First-principles data

Compound	Symmetry	System	Theory	Remark	Result
L12 CrPt3	-	Ag_Cr defect, substituted fraction x = 1/8	PBEsol	doubtful	net spin moment of the cell 17.08 μB
MnCo3Se4	P-43m, No. 215	Cu_Mn defect, substituted fraction x = 1/4	AM05	doubtful	net spin moment of the cell 0.054 μB; largest spin moment on one atom 0.013 μB
AlB6N7	C2, No. 5	V_Al[0] defect, simulation box of 56 atoms	PBEsol	-	net spin moment of the cell 3 μB; largest spin moment on one atom 0.398 μB
ScBiTe3	-	V_Sc[0] defect in a sheet, simulation box of 35 atoms	PBEsol	doubtful: the moment doesn't fit the electron count, so bands are partly filled on this k-mesh	net spin moment of the cell 2 μB; largest spin moment on one atom 0.263 μB
Cd4Hg3S6Se	R3m	neutral S vacancy (site 6 of 6), 42-atom cell	LDA	-	net spin moment of the cell 0.000 μB; largest spin moment on one atom 0.000 μB
half-Heusler NbIrGe	F-43m, No. 216	Li_i[0] defect, simulation box of 24 atoms	optB88-vdW	doubtful	net spin moment of the cell 0.001 μB; largest spin moment on one atom 0.000 μB
delafossite AgInO2	R-3m	W substituting for Ag, 1 in 7	WC	doubtful: the moment doesn't fit the electron count, so bands are partly filled on this k-mesh	net spin moment of the cell 1.655 μB; largest spin moment on one atom 1.165 μB
double perovskite MgLa2GeO6	-	Li_Ge defect, substituted fraction x = 1/4	r2SCAN+rVV10	-	net spin moment of the cell 3 μB; largest spin moment on one atom 0.379 μB
VBr2	P-3m1, No. 164	He_i[0] defect, simulation box of 27 atoms	LDA	not the ground state	net spin moment of the cell 27 μB; largest spin moment on one atom 2.626 μB
K2NaCrH6	Fm-3m, No. 225	Cr_i[0] defect, simulation box of 30 atoms	LDA	doubtful: the moment doesn't fit the electron count, so bands are partly filled on this k-mesh	net spin moment of the cell 12.8 μB; largest spin moment on one atom 3.576 μB
hexagonal perovskite Ba5Ta4O15	-	Sc_Ta defect (3-fold site), substituted fraction x = 1/4	r2SCAN	-	net spin moment of the cell 2 μB; largest spin moment on one atom 0.633 μB
BiSbSeTe2	-	Br substituting for Te (next to 3 Bi) in a sheet, 7.14% Br	PBEsol	doubtful	net spin moment of the cell 0.258 μB; largest spin moment on one atom 0.011 μB
GaSH	P1	P substituting for S (site 1 of 2), 1 in 8	BEEF-vdW	-	net spin moment of the cell 0.997 μB; largest spin moment on one atom 0.216 μB
Y2SSe2	Cmcm, No. 63	V_S[0] defect, simulation box of 30 atoms	r2SCAN	doubtful: the moment doesn't fit the electron count, so bands are partly filled on this k-mesh	net spin moment of the cell 0.889 μB; largest spin moment on one atom 0.053 μB
Mg2SiO4	Cmc21, No. 36	Ga_Mg defect (6-fold site), substituted fraction x = 1/12	TM	-	net spin moment of the cell 0.962 μB; largest spin moment on one atom 0.396 μB
rhombohedral perovskite LaGaO3	-	Mo_Ga defect, substituted fraction x = 1/8	r2SCAN+D3(BJ)-ATM	-	net spin moment of the cell 3 μB; largest spin moment on one atom 1.776 μB